Computed values

Within r2SCAN meta-GGA, PdCu2Ga2 in C2/m is found to have an elastic constant (C46) of -8.3 GPa.